Simulation summary

Formula, Space group, Case, Method, Result
KCu₂TaSe₄, Pm, "neutral K vacancy (VK), calculated in a cell of 32 atoms", HSE06, calculated width of the largest electronic gap close to EF 2.526 eV; calculated highest occupied to lowest unoccupied eigenvalue gap 0.000 eV
GaAl2N3, C2/m, "(100) surface, 6.2 Å film", PBEsol, ionization energy 4.7 eV